Task: estimate the r2SCAN + defect scattering theory result for a Ru$_\text{i}$ center in RuSi in Pm$\bar{3}$m (remark: not checked against measurements; a host atom left its site as it relaxed).
Answer: dρ_0/dc (c → 0) 42.0 μΩ cm per at.%

Task: estimate the r2SCAN + defect scattering theory result for a Cl$_\text{Si}$ center in OsSi in Pm$\bar{3}$m (remark: not checked against measurements; may not be converged with the cell's size; spin-orbit coupling would change it).
Answer: dρ_0/dc (c → 0) 15.4 μΩ cm per at.%